Computed values

formula & space group & functional & electronic permittivity & ionic permittivity & refractive index & birefringence & reflectance below the gap & electronic polarisability [Å³ per formula unit] \\
\hline
Cs$_2$ZnH$_4$ & Pnma, no. 62 & r2SCAN & 3.06 & 4.11 & 1.75 & 0.003 & 0.074 & 14.6 \\